Task: estimate the r2SCAN+rVV10 result for an N atom (bonded to 3 Al of the surface) of adsorbed atomic N on bare Al(111) (coverage 0.91 per nm²).
Answer: r(N_ads–Al_surf) 1.83 Å and vertical offset Δz from the highest non-H atom of the pre-adsorption surface 0.9 Å